| formula | system | method | remark | EB(C 1s) (adsorbate-free surface E_vac = 0, calibrated to one experimental line) [eV] |
|---|---|---|---|---|
| pristine (-111) facet of m-HfO2 | C atom (in C3H5O2; bonded to 2 H and 2 C) of reacted EtCOOH (split into C3H5O2 (on Hf) and H (on O)), adsorbed at a surface density of 0.76 × 10¹⁴ per cm² | HSE06 ΔSCF on r2SCAN+rVV10 geometries | its lab check passed, but had no case like this; other products may be lower | 290.54 |
| hydroxylated α-cristobalite SiO2(101) (single silanols, 4.9 OH/nm²) | C atom (in C10H16, which has no bond to the surface; bonded to 3 H and C; one of 5 alike) of reacted Sr(C5Me5)2 (split into C10H15Sr (on O) and C10H16 (with H from the slab, with no bond to the surface)), adsorbed at a surface density of 0.61 × 10¹⁴ per cm² | PBEsol ΔSCF on r2SCAN+rVV10 geometries | its lab check passed, but had no case like this; other products may be lower | 290.26 |